First-principles data

Calculations on the aluminum monovacancy (V_Al) in zinc-blende AlP (F-43m) (charge state -3, free-carrier scattering neglected) with HSE06 (partly with r²SCAN force constants) + T-matrix and Boltzmann transport (remark: the same calculation in r2SCAN missed its lab check on dopants that give free carriers; the defect's scattering is probably a little low; the change in the bonds probably reaches beyond the atoms calculated; a lower structure may have been missed; this charge state may not be the stable one) yield a concentration of defects at which the phonon thermal conductivity at room temperature falls by 10% of 4.1e+18 cm⁻³ and a concentration of defects at which the phonon thermal conductivity at room temperature falls by 50% of 5.9e+19 cm⁻³.

With r²SCAN + T-matrix and Boltzmann transport, we obtain for Pb incorporated on the Si sublattice (Pb_Si) in 4H-SiC (4H polytype, hexagonal Si site, neutral charge state, orientationally averaged) (remark: this method missed its lab check) a concentration of defects at which the phonon thermal conductivity at room temperature falls by 10% of 1.1e+18 cm⁻³ and a concentration of defects at which the phonon thermal conductivity at room temperature falls by 50% of 3.2e+19 cm⁻³.